Calculated properties

According to r2SCAN meta-GGA, a Lu_{Y} center in rhombohedral YScSb₂ (space group R3̄m) (1/7 substitution) has a density of states N(E) averaged over approximately E_F ± 0.4 eV of 0.143 states/eV per atom. At the HSE12s level, cubic MgGa₃ (space group Pm3̄m) (remark: doubtful) shows a density of states N(E) averaged over approximately E_F ± 0.4 eV of 0.371 states/eV per atom.